formula & case & functional & remark & result \\
\hline
a free-standing (001) film of 6 cation layers cut from antipolar orthorhombic (Pbca) Hf0.5Zr0.5O2 & indexed on a 10.0 × 5.2 × 5.1 Å cell, Hf and Zr in alternate planes, bare & r2SCAN+rVV10 & not checked against measurements; the k-mesh can miss a band edge & ionisation potential averaged over the two faces 7.07 eV; electron affinity χ (two-surface average) 3.09 eV; calculated band-gap energy (counting any surface states) 3.98 eV \\
freestanding HfO$_{2}$ membrane with (011) faces and 8 cation layers, derived from the polar oIII polymorph (Pca2_1) & polar axis ∥ c, biaxial strain ε = -3%, uncapped & r2SCAN+rVV10 & the same calculation in HSE06 missed its lab check; it may have no barrier to the lower form; only metastable; the k-mesh can miss a band edge & ionisation energy from the bulk band edge (polarisation's positive face) 6.60 eV; ionization energy (IE) from the bulk VBM at the face with negative polarization charge 8.13 eV \\
slab model of the monoclinic ZrO$_{2}$ ($\bar{1}$11) surface (P21/c, free-standing, 5 cation layers) & NH-for-O exchange at a coverage of 2 per 44 Å² on each surface & r2SCAN+rVV10 & not checked against measurements; sensitive to the arrangement of H; the k-mesh can miss a band edge & ionisation potential averaged over the two faces 5.59 eV; electron affinity χ (two-surface average) 1.81 eV; calculated band-gap energy (counting any surface states) 3.79 eV \\
free-standing α-Ga$_{2}$O$_{3}$(11$\bar{2}$0) slab (corundum, R$\bar{3}$c) with 2 cation layers & clean slab, indexed to a 5.0 × 5.0 × 13.4 Å bulk cell & r2SCAN+rVV10 & not checked against measurements; it may have no barrier to the lower form; only metastable; the k-mesh can miss a band edge & ionisation potential averaged over the two faces 7.21 eV; electron affinity χ (two-surface average) 5.14 eV; calculated band-gap energy (counting any surface states) 2.07 eV \\
unsupported 6-cation-layer slab model of the brookite TiO$_{2}$ (100) surface & both surfaces with 1 × (2 Cl in place of one O) per 28 Å² cell each, indexed to a 9.2 Å × 5.4 Å × 5.1 Å cell & HSE06 on r2SCAN+rVV10 geometries & not checked against measurements; the k-mesh can miss a band edge & ionisation potential averaged over the two faces 8.59 eV; electron affinity χ (two-surface average) 5.46 eV; calculated band-gap energy (counting any surface states) 3.14 eV \\